Crystal; Space group; Theory; Calculated bandgap energy [eV]
Zn2Co6C; #123; PBEsol; 0.00
In2Au3Pd2Ni2; #8; PBEsol; 0.00